Calculated properties

| Formula | Symmetry | Theory | Remark | Result |
|---|---|---|---|---|
| yttrium monoxide(011̄2) surface | R3̄m | r2SCAN | on (01−12), with the saddle 1.74 eV below the gas | barrier to splitting gaseous N2 in r2SCAN 0.00 eV |
| Al2 Cr3 Mn1(110) surface | P4mm | r2SCAN | on (110), next to Al, Cr and Mn | barrier to splitting gaseous N2 in r2SCAN 0.79 eV; barrier to splitting adsorbed N2 in r2SCAN 1.21 eV; transition-state energy for splitting N2 in r2SCAN 0.792 eV; energy of N2's fragments side by side in r2SCAN -2.00 eV |
| Al5 Fe9 La6(001) surface | I4/mcm | r2SCAN | on (001), with the saddle 2.53 eV below the gas | barrier to splitting gaseous N2 in r2SCAN 0.00 eV |